[r2SCAN+rVV10] P1 S1 Sc1 Zn1(01-12) surface in P3m1, No. 156: surface energy = 0.78 J/m2